First-principles data

| Formula | System | Theory | Remark | Result |
|---|---|---|---|---|
| dimerized Ge(100) (2×1) with a monolayer of H, one on each dimer atom | Cl atom (bonded to Ge of the surface) of the adsorbed product of the step Ge-H* + BCl3 → Ge-Cl* + BHCl2, surface coverage 0.78 nm⁻² | r2SCAN+rVV10 | the product may have lower forms | bond length Cl-Ge (to the surface) 2.19 Å; height above the adsorbate-free surface's top heavy atom 2.0 Å |
| (111) surface of iridium with 25% of its fcc hollows occupied by oxygen in a 2×2 superstructure | Cl atom (bonded to Ge; 2.1 Å above the adsorbate-free surface's top heavy atom; one of 2 alike) of intact adsorbed GeCl4, surface coverage 0.98 nm⁻² | r2SCAN+rVV10 | at best metastable, as a reacted form is lower | bond length Cl-Ge 2.17 Å |
| amorphous HfO2 with 6.7 OH per nm² | Cl atom (bonded to Ge; accepting an H bond from O; one of 3 alike) of intact adsorbed GeCl4, coverage 0.84 per nm² | r2SCAN+rVV10 | one small patch, and a learned potential made the glass; at best metastable, as a reacted form is lower | bond length Cl-Ge 2.28 Å; hydrogen-bond length from H to its acceptor (accepted from O) 2.21 Å; height above the adsorbate-free surface's top heavy atom 0.4 Å |